Compound	Symmetry	System	Functional	Remark	Result
OsNbLi2S6	No. 148	at 6 GPa	LDA	-	DOS within ~0.2 eV of EF 0.670 states/eV per atom
TiVHfO6	No. 156	at 5 GPa	PBEsol	-	DOS within ~0.2 eV of EF 0.292 states/eV per atom; spin polarization P close to the Fermi level 100 %; largest local magnetic moment (spin contribution) 0.909 Bohr magnetons
1T-VTe2	No. 164	-	LDA	-	DOS within ~0.2 eV of EF 0.895 states/eV per atom; ⟨vF⟩ 2.905 10⁵ m/s; largest local magnetic moment (spin contribution) 0.013 Bohr magnetons; spin polarization P close to the Fermi level -0.56 %
AlCu2Ag2	No. 71	biaxially strained by -2.4% in the (100) plane	PBE	-	DOS within ~0.2 eV of EF 0.282 states/eV per atom; strain energy 7.608 meV per atom; half-trace of the in-plane stress tensor (compression negative) -3.262 GPa
MoHfN2	No. 164	-	PBEsol	doubtful	DOS within ~0.2 eV of EF 0.282 states/eV per atom
ZrTiN2	P4/mmm	-2.4% biaxial strain in the (001) plane	PBEsol	-	DOS within ~0.2 eV of EF 0.409 states/eV per atom; ⟨vF⟩ 7.218 10⁵ m/s
Cu3Ru	No. 65	at the lattice parameters of CoCu3	PBEsol	doubtful	DOS within ~0.2 eV of EF 0.383 states/eV per atom
MoW2Ge3Si3	No. 8	ε = +1.5% along [001], all other strain components zero	PBEsol	-	DOS within ~0.2 eV of EF 0.158 states/eV per atom; strain energy 4.265 meV per atom; longitudinal stress in uniaxial tension (+) or compression (−) 6.380 GPa
Cu2Sr2SiGe	No. 25	-	vdW-DF2	-	DOS within ~0.2 eV of EF 0.712 states/eV per atom
CoCuIn3	P3m1	+1% biaxial strain in the (11-20) plane	revPBE	-	DOS within ~0.2 eV of EF 0.414 states/eV per atom
SnCdS2	No. 99	-	LDA	doubtful	DOS within ~0.2 eV of EF 0.231 states/eV per atom
Sn2Fe3Mo3	No. 38	uniaxial [001] strain of -2.4%	PBEsol	-	DOS within ~0.2 eV of EF 0.627 states/eV per atom; spin polarization P close to the Fermi level 3.35 %; largest local magnetic moment (spin contribution) 2.233 Bohr magnetons; strain energy 5.086 meV per atom; longitudinal stress in uniaxial tension (+) or compression (−) -4.445 GPa
Fe2CoCu	P2/m	+2.4% biaxial strain in the (001) plane	LDA (VWN)	-	DOS within ~0.2 eV of EF 0.995 states/eV per atom; ⟨vF⟩ 2.641 10⁵ m/s; spin polarization P close to the Fermi level -58.92 %; largest local magnetic moment (spin contribution) 2.548 Bohr magnetons
GaIn2W2C	No. 38	-	LAK	-	DOS within ~0.2 eV of EF 0.458 states/eV per atom
V3GeN	Cmcm	at 7.5 GPa	LDA	-	DOS within ~0.2 eV of EF 0.735 states/eV per atom
TiHfSi2	No. 26	uniaxial [010] strain of -3%	revTPSS	-	DOS within ~0.2 eV of EF 0.251 states/eV per atom
Pt2Sb3	No. 194	-	LDA	doubtful	DOS within ~0.2 eV of EF 0.583 states/eV per atom
InC	No. 186	-	LAK	-	DOS within ~0.2 eV of EF 0.719 states/eV per atom; ⟨vF⟩ 4.566 10⁵ m/s
Mo3WC4	No. 25	biaxially strained by +1.6% in the (001) plane	PBE	-	DOS within ~0.2 eV of EF 0.205 states/eV per atom; strain energy 12.76 meV per atom; half-trace of the in-plane stress tensor (compression negative) 11.99 GPa
Ag2NiMn	No. 123	at the lattice parameters of MnNiZn2	r²SCAN+rVV10	-	DOS within ~0.2 eV of EF 0.368 states/eV per atom; ⟨vF⟩ 6.283 10⁵ m/s; spin polarization P close to the Fermi level -25.02 %; largest local magnetic moment (spin contribution) 3.694 Bohr magnetons
Zr3TaC4	No. 187	-	rSCAN	doubtful	DOS within ~0.2 eV of EF 0.230 states/eV per atom
Ir2Co3	Immm	-2.25% biaxial strain in the (001) plane, other dimensions held	r2SCAN	-	DOS within ~0.2 eV of EF 1.019 states/eV per atom; spin polarization P close to the Fermi level -34.06 %; largest local magnetic moment (spin contribution) 1.935 Bohr magnetons
Pt3Y	No. 221	at the lattice parameters of ScPt3	LDA	-	DOS within ~0.2 eV of EF 0.605 states/eV per atom; ⟨vF⟩ 4.489 10⁵ m/s
NbGaS2Se2	No. 156	-	PBE	-	DOS within ~0.2 eV of EF 0.787 states/eV per atom